r²SCAN predicts that missing O atom with S added, near the boundary of amorphous SiO2 on amorphous InGaZnO4 (in the amorphous InGaZnO4, 1.3 Å away from interface 1) (remark: one site in one model; a lower structure may be missing; the passivant doesn't stay bonded at the defect; includes a wider rearrangement of the stack; an unsure charge correction; its depth differs with its charge; not checked against measurements) has a passivation reaction energy (negative if exothermic) exchanging atoms with orthorhombic S8 (Fermi level at mid-gap of amorphous InGaZnO4) of -1.21 eV and a passivation reaction energy (negative if exothermic) from H2S, releasing H2 (Fermi level at mid-gap of amorphous InGaZnO4) of -0.93 eV.
r²SCAN predicts that a complex of sulfur with a Si dangling bond (back-bonded to 2 Si + 1 O) in the near-interface region of HfO2 on Si(001) (top interface HfO2/Si(001), no. 1, 0.5 Å on the Si side) (remark: one site in one model; the site was built around H, so may be tight; a lower structure may be missing; the passivant also bonds to other atoms; not checked against measurements) has a passivation reaction energy (negative if exothermic) exchanging atoms with orthorhombic S8 (Fermi level at mid-gap of Si) of -1.56 eV and a passivation reaction energy (negative if exothermic) from H2S, releasing H2 (Fermi level at mid-gap of Si) of -1.28 eV.